Calculated properties

low-density amorphous InGaZnO₄ (5.53 g/cm³), Zn atom (bonded to 4 O at 1.92 to 2.03 Å) (the higher in coupling of 2 such), melt-quench model no. 2, without defects by r²SCAN (remark: such values missed their lab check; a learned potential made the glass; the sign means little, as η is near 1) => quadrupole coupling C_Q of ⁶⁷Zn 22.5 MHz, field-gradient asymmetry η 0.91